Simulation summary

[DD-PBE0 on HSE06 geometries] AlN, Hf-C pair (Hf_{Al}–C_{N}), charge -1, spin 1/2, about Cs symmetry, nucleus: Al with 4 N at 1.85 to 1.90 Å, 3.2 Å from the atom with the most spin, mean of 2 alike: quadrupole coupling eQVzz/h of ²⁷Al = 2.29 MHz, net spin on the atom (in its Voronoi cell) = 0.008 electrons
[HSE06] α-Al2O3, Ge-Ga pair (Ge_{Al}–Ga_{Al}), charge 0, spin 1/2, about C3 symmetry, nucleus: Al with 6 O at 1.84 to 1.98 Å, 3.59 Å from the atom with the most spin, mean of 3 alike (remark: this charge is never the stable one): quadrupole coupling eQVzz/h of ²⁷Al = 2.39 MHz, field-gradient asymmetry η = 0.61, net spin on the atom (in its Voronoi cell) = 0.003 electrons, net s spin on the atom (in its PAW sphere) = 0.001 electrons, net p spin on the atom (in its PAW sphere) = 0.001 electrons, net d spin on the atom (in its PAW sphere) = 0.001 electrons